Calculated properties

NbZr2O6 (P-3m1), biaxial ε_∥ = +1%, (11-20) plane by PBE => a 3.610 Å, length of lattice vector c 8.886 Å, theoretical density 6.213 g/cc, average nearest-neighbor distance 2.186 Å, smallest first-neighbour distance of zirconium 2.202 Å, maximum distance from Zr to its first-shell neighbors 2.253 Å
RbCl (Pm-3m) by PBEsol => a 3.888 Å, theoretical density 3.417 g/cc, average nearest-neighbor distance 3.367 Å, smallest first-neighbour distance of rubidium 3.367 Å, maximum distance from Rb to its first-shell neighbors 3.367 Å; vs expt.: RbCl (NaCl type, Fm-3m): density = 2.76 g/cm³